DFT results

PET-OMat-S (machine-learned potential) run on Fe4Co3Ni (I4/mmm), +1.2% biaxial strain in the (100) plane finished: volume = 11.6 Å³/atom
PBE run on Al2TaNbO8 (Pnc2) (remark: doubtful: it includes the strain energy of another functional's geometry) finished: E_form = -2.87 eV/atom